Simulation summary

According to LAK, ZnPdAs in F4̄3m has a density of states within about 0.4 eV of the Fermi level of 0.335 states/eV per atom.
At the HSE06 level, FeC₂ in Cmmm (at the lattice parameters of FeB₂) shows a density of states within about 0.4 eV of the Fermi level of 0.136 states/eV per atom, a spin polarisation near the Fermi level of -53.16 % and a largest spin moment on one atom of 2.127 μB.
At the HISS+SOC level, AlHf₂TaB₈ in P6/mmm shows a density of states within about 0.4 eV of the Fermi level of 0.128 states/eV per atom.
At the vdW-DF3-opt1 level, ZnZrRh in P4/nmm shows a density of states within about 0.4 eV of the Fermi level of 0.603 states/eV per atom.
At the HSE06 level, ordered Ba₀.₇₅Ca₀.₂₅ZnGe in C2/m shows a density of states within about 0.4 eV of the Fermi level of 0.160 states/eV per atom and an energy of mixing from BaZnGe and CaZnGe in the P63/mmc structure of 16.06 meV/atom.
According to HSE06, MoW₂TaSi₈ in Cmmm has a density of states within about 0.4 eV of the Fermi level of 0.165 states/eV per atom.
According to PBEsol, Ga in P-1 has a density of states within about 0.4 eV of the Fermi level of 0.367 states/eV per atom.
At the PBEsol level, Al₃Cu₃Ir₂NiHf₃ in Imm2 shows a density of states within about 0.4 eV of the Fermi level of 0.502 states/eV per atom, a shear modulus (Hill average) of 41.95 GPa, a Young's modulus (Hill average) of 116.6 GPa, a highest zone-centre vibration of the computed cell of 305.0 cm⁻¹, an energy of mixing from HfIrCuAl and HfNiCuAl in the F-43m structure of 2.070 meV/atom and a Poisson's ratio (Hill average) of 0.390.
According to PBEsol, ordered YCoSi₀.₇₅Ge₀.₂₅ in I4mm has a density of states within about 0.4 eV of the Fermi level of 0.881 states/eV per atom, a shear modulus (Hill average) of 58.53 GPa, a Young's modulus (Hill average) of 147.7 GPa, a highest zone-centre vibration of the computed cell of 362.0 cm⁻¹, an energy of mixing from YCoSi and YCoGe in the P4/nmm structure of 1.295 meV/atom and a Poisson's ratio (Hill average) of 0.262.
At the rev-vdW-DF2 level, La₂MgN₂ in Fmmm shows a density of states within about 0.4 eV of the Fermi level of 0.366 states/eV per atom.
According to r2SCAN, Al₂NbTi in Pmn2₁ has a density of states within about 0.4 eV of the Fermi level of 0.604 states/eV per atom, a highest zone-centre vibration of the computed cell of 368.3 cm⁻¹ and an energy of mixing from TiAl and NbAl in the Pnma structure of -8.284 meV/atom.
At the r2SCAN level, Nb2Ni4Al3Ge3 in I4/mmm shows a density of states within about 0.4 eV of the Fermi level of 0.319 states/eV per atom.
According to HSE06, HfZr3Ga4Sb4 in I4mm has a density of states within about 0.4 eV of the Fermi level of 0.522 states/eV per atom.
At the HSE06 level, IrRuEuGe₂ in F222 shows a density of states within about 0.4 eV of the Fermi level of 0.354 states/eV per atom, a spin polarisation near the Fermi level of 11.71 % and a largest spin moment on one atom of 6.942 μB.
At the PBEsol level, SnCdGe₂As₄ in I4̄ shows a density of states within about 0.4 eV of the Fermi level of 0.449 states/eV per atom and a highest zone-centre vibration of the computed cell of 236.5 cm⁻¹.
At the r2SCAN+SOC level, GaPt₂Sr₂ in C2/m shows a density of states within about 0.4 eV of the Fermi level of 0.413 states/eV per atom.
According to AM05, Sr2MgAl3 in Cm has a density of states within about 0.4 eV of the Fermi level of 0.487 states/eV per atom.
At the r2SCAN+D3(BJ) level, ordered PtSe₁.₂Te₀.₈ in P3m1 (+0.75% [112̄0] uniaxial strain) shows a density of states within about 0.4 eV of the Fermi level of 0.308 states/eV per atom, an energy relative to the unstrained cell of 0.478 meV/atom and a uniaxial stress, positive in tension of 0.924 GPa.
At the LDA level, CuW₂Ta₂ in I4/mmm shows a density of states within about 0.4 eV of the Fermi level of 0.668 states/eV per atom.
At the LDA level, AlW in P1̄ shows a density of states within about 0.4 eV of the Fermi level of 0.502 states/eV per atom.
At the r2SCAN level, Mo₂B in P3̄1m shows a density of states within about 0.4 eV of the Fermi level of 0.503 states/eV per atom and a highest zone-centre vibration of the computed cell of 697.0 cm⁻¹.
According to BEEF-vdW, TaPt2S5Te in Cm has a density of states within about 0.4 eV of the Fermi level of 0.310 states/eV per atom.
At the r2SCAN level, GaTiB in P6̄m2 shows a density of states within about 0.4 eV of the Fermi level of 0.214 states/eV per atom and a highest zone-centre vibration of the computed cell of 667.8 cm⁻¹.
According to r2SCAN, GaIn₂Y₆P₃ in C2/m ((010) biaxial strain, ε = +1%) has a density of states within about 0.4 eV of the Fermi level of 0.441 states/eV per atom, an energy relative to the unstrained cell of 1.995 meV/atom and a mean in-plane stress, positive in tension of 1.236 GPa.